## elementary step Ru(PF3)5* + * → Ru(PF3)4* + PF3* on Ru(0001)
RPBE//rev-vdW-DF2 results
remark: the saddle is mainly another motion than the bond's breaking; the reactant is unbound in this method, so this means little
activation barrier from the adsorbed reactant: 1.64 eV

## surface reaction CH2C(O)O(ads) + O(ads) → CHC(O)O(ads) + OH(ads) on Mo(321)
harmonic transition-state theory on RPBE//rev-vdW-DF2 results
log10 of the forward rate constant in s⁻¹ (200 °C, per site at unit coverages): 0.2
log10 of the forward rate constant in s⁻¹ (300 °C, per site at unit coverages): 2.4
log10 of the forward rate constant in s⁻¹ (400 °C, per site at unit coverages): 4.0
log10 of the backward rate constant in s⁻¹ (300 °C, per site at unit coverages): 4.0

## gas-phase dissociation HfCp(NH2)3⁺ → Hf(NH2)3 + Cp⁺
ωB97M-V//ωB97X-D3(BJ) results
remark: not checked against measurements
dissociation energy at 0 K: 4.81 eV

## wurtzite-structure GaN, -1% biaxial strain in the (0001) plane of the film
r²SCAN+rVV10 results
mean Born effective charge of Ga (perpendicular to c): 2.62 e
mean Born effective charge of Ga (along c): 2.76 e
mean Born effective charge of N (perpendicular to c): -2.62 e
mean Born effective charge of N (along c): -2.76 e

## RuAl (space group Pm-3m), Pt on Al's site
RPBE + defect scattering theory results
remark: not checked against measurements
residual resistivity in the dilute limit: 7.08 μΩ cm per at.%

## hexagonal La2O3, Ti_La
r²SCAN results
Bader charge of the Ti atom (defect charge +1): 2.21 e
Bader charge of the Ti atom (defect charge 0): 1.92 e
Bader charge of the Ti atom (defect charge -2): 1.23 e
Bader charge of the Ti atom (defect charge -4): 0.89 e
Bader charge of the Ti atom (defect charge -5): 0.77 e

## bare (110)-oriented tungsten surface, ordered monolayer of the sulfonic acid C10H5F17O3S (R-SO3H → RSO3* + ½ H2, R = 1H,1H,2H,2H-perfluorodecyl), coverage 2.36 molecules nm⁻², 1 per surface cell
optB88-vdW on rev-vdW-DF2 geometries results
remark: not checked against measurements
reaction energy per molecule (from the uncoated surface and the gas, negative if favourable): -3.52 eV

## N_O near the a-SiO2/a-InGaZnO4 interface (model 2), 3.5 Å into the a-InGaZnO4 from interface 1
HISS results
remark: one site in one model; the same calculation in HSE06 missed its lab check
transition level above valence band of amorphous InGaZnO4 (+1/-1): 1.68 eV

## aqueous reaction with reactants HF and Si(SiH3)(OSiH3)3 and products SiF(OSiH3)3 and SiH4, in pure water, 1 M undissociated molecules, continuum solvation only
LC-ωPBE-D3(BJ)/SMD//B3LYP-D4 results
remark: checked against only a few measurements; the continuum hydrates HF too weakly
Gibbs energy of reaction at 25 °C: -140.6 kJ/mol

## bare (111)-oriented gold surface, ordered monolayer of the thiol C4H10S (R-SH → RS* + ½ H2, R = butyl), coverage 3.92 molecules nm⁻², 2 per surface cell
rev-vdW-DF2 results
remark: this kind of calculation missed its lab check; without the metal adatoms that real thiolates bind; without the herringbone reconstruction
monolayer thickness (from the uncoated surface's top atom to the molecules', not counting H): 5.7 Å

## Ge:Sn (Fd-3m, [Sn] = 2.0×10²⁰ cm⁻³, 0.463% of Ge sites), periodic dopants in the neutral charge state, undoped r2SCAN lattice vectors, spin-orbit effects omitted, bottom of the conduction band taken at L
TASK on r²SCAN geometries results
remark: the same calculation in HSE06 missed its lab check; other states lie between the host-like edges; the band edge that is followed isn't the host's outermost in this method
calculated change in the band gap on doping (between the host-like band edges): -0.001 eV

## S-for-Ir substitution at the Σ5 (310)[001] symmetric tilt grain boundary in IrAl of CsCl type, one solute per 0.85 nm² of boundary area
r²SCAN results
remark: not checked against measurements; a lower, rearranged form isn't counted
Rice-Wang change in the work of separation per solute atom (negative if embrittling) (solute at its most stable site on either fracture surface): -2.11 eV
change in the work of separation per area (solute at its most stable site on either fracture surface): -0.40 J/m²
free-surface segregation energy from a substitutional site in bulk IrAl (negative if bound) (solute at its most stable site on either fracture surface): -4.23 eV

## polar orthorhombic (Pca21) HfO2, clamped to the polar phase's (001) plane at +3% biaxial strain, in its own lowest orientation
RPA@r²SCAN on r²SCAN+rVV10 geometries results
remark: not checked against measurements
energy relative to the polar Pca21 film: -24.7 meV per formula unit

## bare (111)-oriented copper surface, C atom (bonded to 2 H and 2 C; one of 2 alike) of intact adsorbed BuNH2, coverage = 1.14/nm2
r²SCAN ΔSCF on r²SCAN+rVV10 geometries results
remark: its lab check passed, but had no case like this; the hole is probably overscreened in this small cell
core-level C 1s binding energy (from the Fermi level, calibrated to one measured line): 285.10 eV

## hydroxylated monoclinic ZrO2(-111) with 4.5 bridging OH nm⁻², reaction OH* + aniline → NHPh* + H2O, at a gas pressure of 10 Pa, in a 1.33 nm² simulation cell
transition-state theory on HSE06-D3(BJ)//r²SCAN+rVV10 results
remark: not checked against measurements
Arrhenius activation energy of desorption of the gaseous product (250 °C): 1.14 eV
log10 of the rate constant of desorption of the gaseous product in s⁻¹ (250 °C): 5.9

## aqueous reaction H2O + H16GeSi9 (SMILES [SiH2]1[SiH]2[SiH2][SiH]3[SiH2][SiH]1[SiH2][SiH]([SiH2]2)[GeH2]3) → H18GeOSi9 (SMILES O[SiH]1[SiH2][SiH]2[SiH2][SiH]([GeH3])[SiH2][SiH]([SiH2]1)[SiH2]2), in pure water, 1 M undissociated molecules, continuum solvation only
LC-ωPBE-D3(BJ)/SMD//B3LYP-D4 results
remark: checked against only a few measurements
Gibbs energy of reaction at 25 °C: 1.2 kJ/mol

## AlMe2Cl adsorbed on hydroxylated β-Ga2O3(010), with 5.8 terminal OH and 5.8 bridging OH per nm², coverage 0.73 per nm², intact
RPBE-D3//r²SCAN+rVV10 results
remark: not checked against measurements
adsorption energy (against half a free [AlMe2Cl]2 molecule): -1.12 eV

## Lu-substituted wurtzite GaN (33.3% cation-site substitution), (0001) monodomain film, in-plane biaxial strain -3%, a single quasi-random Ga32Lu16N48 configuration
GGA-PBEsol results
remark: not checked against measurements
piezoelectric constant e33: 0.83 C/m²
piezoelectric constant e31: -0.60 C/m²
piezoelectric constant e15: -0.49 C/m²
piezoelectric constant e31,f of a clamped film: -0.98 C/m²

## the gas-phase dissociative ionization e⁻ + SiOClBr → SiOBr + Cl⁺ + 2 e⁻
PBE0-D3(BJ)//ωB97X-D3(BJ) results
remark: not checked against measurements
thermochemical threshold energy at 0 K: 17.16 eV

## splitting of a free SiHF2Br molecule into neutral SiHF2 and Br fragments
ωB97M-V//ωB97X-D3(BJ) results
remark: not checked against measurements
bond dissociation energy at 0 K: 4.21 eV

## Al3Ni2 (space group P-3m1, No. 164), Ti_Al, Al 2d site
LAK + defect scattering theory results
remark: not checked against measurements
residual resistivity in the dilute limit (averaged over directions): 13.5 μΩ cm per at.%

## IrF6 on NH-precovered Ir(111) (3.9 NH/nm²), surface cell area 1.03 nm²
RPBE//rev-vdW-DF2 results
remark: the same calculation in rev-vdW-DF2 missed its lab check on clean surfaces; the layer has a lower arrangement that the search missed; the search may have missed a lower arrangement of the layer
adsorption energy (negative if bound): -1.82 eV
change in adsorption energy from the clean surface (positive if weaker): -0.61 eV

## amorphous gallium-zinc oxide (1:1 Ga:Zn), Ga atom (bonded to 4 O at 1.80 to 1.91 Å), quenched, defect-free, sample ID 2
HSE06 on r²SCAN geometries results
remark: such values missed their lab check; a learned potential made the glass
quadrupole coupling C_Q of ⁷¹Ga: -22.3 MHz

## rutile O2Sn, Ti_Sn, uncharged defects at 1E20/cm3, mean over crystal directions
PBEsol (partly with r²SCAN force constants) + T-matrix and Boltzmann transport results
remark: the same calculation in r2SCAN missed its lab check
lattice thermal conductivity at 200 K: 54.5 W/(m K)
lattice thermal conductivity at 400 K: 24.9 W/(m K)
lattice thermal conductivity at 600 K: 16.0 W/(m K)

## InF3(s) (space group R-3c), etch reaction InF3(s) + 3 C2H6(g) → In(C2H5)3(g) + 3 HF(g)
r²SCAN+rVV10 results
overall reaction energy per atom removed: 6.62 eV

## amorphous InGaZnO4 of low density (5.24 g/cm³), O atom (bonded to 1 In and 2 Ga; 3.25 Å from the defect) at an O vacancy holding one H (charge -1; as H on metal; the missing O was bonded to 2 In and 1 Ga; nearest metals In at 1.6 Å, In at 2.0 Å, In at 2.9 Å, In at 3.5 Å and Ga at 3.5 Å)
HSE06 on r²SCAN geometries results
remark: such values missed their lab check; a learned potential made the glass; metals trap two of the electrons, and in HSE06 such forms are almost never as stable as charge +1
quadrupole coupling C_Q of ¹⁷O: 5.54 MHz

## amorphous mixed oxide of indium, gallium and zinc in the atomic proportions 2:1:1, O atom (bonded to 3 In; 2.99 Å from the defect) at an O vacancy (charge +2; the missing O was bonded to 4 In; nearest metals In at 2.1 Å, In at 2.2 Å, In at 2.6 Å, In at 2.9 Å and In at 3.5 Å)
r²SCAN results
remark: such values missed their lab check; a learned potential made the glass
quadrupole coupling C_Q of ¹⁷O: 4.80 MHz
field-gradient asymmetry η: 0.12

## AlN(10-10), with one F on each top Al and one H on each top N, etch step *AlF + *NH + HCl(g) → *AlF-Cl + *NH-H (HCl splitting its H-Cl bond over AlF and NH), 0.93 nm² cell
RPBE//r²SCAN+rVV10 results
remark: not checked against measurements
adsorption energy before reaction (negative if bound): 0.01 eV
reaction energy (from the separated reactants to the product): 2.31 eV

## bare (111)-oriented rhodium surface, Si atom (bonded to 4 C) of intact adsorbed SiMe4, coverage = 1.01/nm2
r²SCAN+rVV10 results
shortest bond length Si-C: 1.87 Å
longest bond length Si-C: 1.89 Å
height above the adsorbate-free surface's top heavy atom: 4.0 Å

## amorphous SiO2 with 4.1 OH per nm², reaction O-[C4H12NSi]* + MoO2Cl2 → O-MoOCl2(O[C4H12NSi])* at a full inhibitor layer of bis(dimethylamino)dimethylsilane (bound by SiMe2(NMe2)2 + H* → SiC4H12N* + C2H7N; 2.1 per nm²), less one molecule per cell,, 1.45 nm² cell, gas at 10 Pa
transition-state theory on rev-vdW-DF2//r²SCAN+rVV10 results
remark: not checked against measurements; from a constrained structure, not a true saddle; one patch of a glass that a learned potential made; the product can fall back, so it assumes a further step that takes 1 s; the reference layer relaxed to a lower form; the slab has a lower form; with estimated vibrations
log10 of the net rate per site in s⁻¹, ignoring competing reactions (250 °C): -11.7
log10 of the net rate per site in s⁻¹, ignoring competing reactions (400 °C): -12.1
log10 of the net rate per site in s⁻¹, ignoring competing reactions (550 °C): -12.4

## amorphous Al2O3 on β-Ga2O3(-201), O atom (bonded to 3 Ga at 1.82 to 1.90 Å; 1.1 Å into the β-Ga2O3 from the interface) in a stack
PBEsol ΔSCF on HSE06 geometries results
remark: atoms' shifts narrowly missed their lab check; one small model of the interface; the glass has partly ordered
core-level O 1s binding-energy shift (relative to the mean line inside the β-Ga2O3): 0.26 eV
initial-state part of the O 1s shift (relative to the mean line inside the β-Ga2O3): -0.11 eV
final-state (screening) part of the O 1s shift (relative to the mean line inside the β-Ga2O3): 0.37 eV

## gas-phase reaction SiI2 → SiI + I
a collision-limit estimate on ωB97M(2)//PBE0-D3(BJ) results
remark: not checked against measurements
log10 of an upper bound on the high-pressure rate constant in s⁻¹ (200 °C): -14.5
log10 of an upper bound on the high-pressure rate constant in s⁻¹ (300 °C): -9.2
log10 of an upper bound on the high-pressure rate constant in s⁻¹ (400 °C): -5.5